DFT results

Compound & Space group & Functional & Result \\
\hline
BaBe2SbAs & P4/mmm & DFT-PBE & cell volume per atom 22 Å^3/atom \\
Cs4ThO4 & C2/m & DFT-HSE06 & calculated VBM–CBM gap 3.1 eV \\
Cd3MnTe4 & Pmm2 & r2SCAN+rVV10 & density ρ 5.57 g/cm3; energy above the convex hull of competing phases 6 meV atom⁻¹; cohesive energy 2.70 eV/atom \\
InAlTe3 & Cm & DFT-r2SCAN & shear modulus of elasticity 8 GPa; E 21 GPa \\
BaCd(SO4)2 & C2/c & DFT-HSE06 & calculated VBM–CBM gap 6.4 eV \\
Li2HfF6 & P-31m & DFT-HSE06 & calculated VBM–CBM gap 9.9 eV \\
Rb2PtBr5 & I4/mmm & r2SCAN+rVV10 & cell volume per atom 34 Å^3/atom \\
Rh8Cd5Sn3 & Pm-3m & DFT-r2SCAN & net magnetization 0.0 μ_B/atom \\
Ba2HfS4 & I4/mmm & DFT-r2SCAN & cell volume per atom 28 Å^3/atom \\
PaO2Cl & Cmcm & r2SCAN+rVV10 & net magnetization 0.0 μ_B/atom \\
ScAlB & P-3m1 & DFT-r2SCAN & net magnetization 0.1 μ_B/atom \\
MnTiF5 & C2/c & r2SCAN+U & density ρ 3.47 g/cm3; energy above the convex hull of competing phases 40 meV atom⁻¹ \\